Simulation summary

gas-phase reaction W(NtBu)2(NEt2)2 → W(NtBu)2(NEt2) + NEt2 by a collision-limit estimate on PBE0-D3(BJ) (remark: not checked against measurements) -> log10(k∞,max/s⁻¹) at 200 °C -17.3, log10(k∞,max/s⁻¹) at 300 °C -10.6, log10(k∞,max/s⁻¹) at 400 °C -5.9
the gas-phase reaction Co(acac)2 + H2 → CoH(acac) + Hacac, acac: acetylacetonato by transition-state theory on r2SCAN-D4//PBE0-D3(BJ) (remark: not checked against measurements; the saddle lies below the separated products; oxidative addition wasn't searched) -> lg(k′/s⁻¹) at 200 °C and 100 Pa coreactant partial pressure, pseudo-first-order -8.6, lg(k′/s⁻¹) at 300 °C and 100 Pa coreactant partial pressure, pseudo-first-order -5.4, lg(k′/s⁻¹) at 400 °C and 100 Pa coreactant partial pressure, pseudo-first-order -3.9